DFT results

LiTaNb2N4 (Pmma, orthorhombic) by r²SCAN → ρ_calc 8.83 g/cc, formation energy ΔEcp relative to the most competing phases 6 meV per atom, atomization energy per atom 6.57 eV per atom, density of states at the Fermi level 0.05 per eV per atom
Y3B (Cmcm, orthorhombic) by r²SCAN → ρ_calc 4.47 g/cc, formation energy ΔEcp relative to the most competing phases 20 meV per atom, atomization energy per atom 4.85 eV per atom, density of states at the Fermi level 0.64 per eV per atom
Ca2GaSnN3 (P21/c, monoclinic) by r²SCAN → ρ_calc 4.96 g/cc, formation energy ΔEcp relative to the most competing phases 43 meV per atom, atomization energy per atom 4.25 eV per atom
YBiCoS5 (P21, monoclinic) by r2SCAN+rVV10 → ρ_calc 5.36 g/cc, formation energy ΔEcp relative to the most competing phases 75 meV per atom, atomization energy per atom 4.42 eV per atom, density of states at the Fermi level 0.05 per eV per atom
CrGa4Ge (C2/m, monoclinic) by r²SCAN → ρ_calc 5.99 g/cc, formation energy ΔEcp relative to the most competing phases 52 meV per atom, atomization energy per atom 3.16 eV per atom, density of states at the Fermi level 0.14 per eV per atom
LuSc3O6 (R-3m) by r²SCAN → ρ_calc 5.62 g/cc, formation energy ΔEcp relative to the most competing phases 218 meV per atom, atomization energy per atom 6.99 eV per atom
MgRu3Sb3 (P2/m) by r2SCAN+rVV10 → ρ_calc 9.21 g/cc, formation energy ΔEcp relative to the most competing phases 91 meV per atom, atomization energy per atom 4.51 eV per atom, density of states at the Fermi level 0.26 per eV per atom
HfFeAlH (C2/m, monoclinic) by r²SCAN → ρ_calc 8.89 g/cc, formation energy ΔEcp relative to the most competing phases 40 meV per atom, atomization energy per atom 4.63 eV per atom, density of states at the Fermi level 0.46 per eV per atom
BiGeRuO7 (C2, monoclinic) by r2SCAN+rVV10 → ρ_calc 6.63 g/cc, formation energy ΔEcp relative to the most competing phases 175 meV per atom, atomization energy per atom 4.48 eV per atom, density of states at the Fermi level 0.28 per eV per atom
Al2TaO5 (P21/c) by r²SCAN → ρ_calc 6.61 g/cc, formation energy ΔEcp relative to the most competing phases 195 meV per atom, atomization energy per atom 6.64 eV per atom
TiCoZnSb2 (P21/m, monoclinic) by r2SCAN+rVV10 → ρ_calc 6.51 g/cc, formation energy ΔEcp relative to the most competing phases 161 meV per atom, atomization energy per atom 3.70 eV per atom, density of states at the Fermi level 0.26 per eV per atom
LiVO2 (I41/amd, tetragonal) by r2SCAN+U → ρ_calc 4.25 g/cc, formation energy ΔEcp relative to the most competing phases 20 meV per atom; vs lab value: LiVO2 (R-3m): density 4.4 g/cm³
CrVF8 (P-1) by r2SCAN+U+rVV10 → ρ_calc 3.22 g/cc, formation energy ΔEcp relative to the most competing phases 8 meV per atom
NbV3S8 (Cm, monoclinic) by r²SCAN → ρ_calc 3.57 g/cc, formation energy ΔEcp relative to the most competing phases 36 meV per atom, atomization energy per atom 4.74 eV per atom
Sr2Cu2IrO5 (I4/mmm, tetragonal) by r²SCAN → ρ_calc 7.46 g/cc, formation energy ΔEcp relative to the most competing phases 81 meV per atom, atomization energy per atom 4.90 eV per atom, density of states at the Fermi level 0.28 per eV per atom
Cu2FeAlO5 (P-1) by r2SCAN+U → ρ_calc 5.29 g/cc
Al3C (P3, trigonal) by r²SCAN → ρ_calc 2.82 g/cc, formation energy ΔEcp relative to the most competing phases 128 meV per atom, atomization energy per atom 4.60 eV per atom, density of states at the Fermi level 0.26 per eV per atom
Sc3MgFeCo (R3m, rhombohedral), spin polarization neglected by r²SCAN → ρ_calc 4.24 g/cc, atomization energy per atom 3.70 eV per atom, density of states at the Fermi level 0.853 per eV per atom
LuAg3Br6 (P-31c, trigonal) by r2SCAN+rVV10 → ρ_calc 5.87 g/cc, formation energy ΔEcp relative to the most competing phases 24 meV per atom, atomization energy per atom 3.36 eV per atom
ZnAl2Se4 (Imma, orthorhombic) by r²SCAN → ρ_calc 4.81 g/cc, formation energy ΔEcp relative to the most competing phases 139 meV per atom, atomization energy per atom 3.53 eV per atom; vs lab value: ZnAl2Se4 (chalcopyrite type, I-4): density 4.37 g/cm³
GeV2Se5 (P-1, triclinic) by r2SCAN+rVV10 → ρ_calc 5.45 g/cc, formation energy ΔEcp relative to the most competing phases 88 meV per atom, atomization energy per atom 4.09 eV per atom, density of states at the Fermi level 0.25 per eV per atom
PdCuC (P3m1, trigonal) by r²SCAN → ρ_calc 8.82 g/cc, formation energy ΔEcp relative to the most competing phases 870 meV per atom, atomization energy per atom 4.42 eV per atom, density of states at the Fermi level 0.34 per eV per atom
Cs2Cu3SbF11 (Cm) by r2SCAN+U → ρ_calc 4.59 g/cc, formation energy ΔEcp relative to the most competing phases 21 meV per atom
Ti2VCoZnSi (Pmmn, orthorhombic) by r²SCAN → ρ_calc 5.92 g/cc, formation energy ΔEcp relative to the most competing phases 98 meV per atom, atomization energy per atom 4.59 eV per atom, density of states at the Fermi level 0.59 per eV per atom